Computed values

Compound & Symmetry & System & Theory & Result \\
\hline
Ba2Cu2Cr2TeS5 & Pm & - & PBEsol+SOC & highest spin magnetic moment among all atomic sites 2.981 μB; largest single-atom μ$_{orb}$ (magnitude) 0.019 μB \\
CuO$_2$Sn & C2/m, No. 12 & ε$_{biax}$ = -3% in the (010) plane & HSE12 & highest spin magnetic moment among all atomic sites 0.738 μB \\